First-principles data

triclinic C$_{20}$H$_{16}$Br$_2$ (P-1), at p = 4.5 GPa by HSE06+D3 -> calculated direct band gap 4.090 eV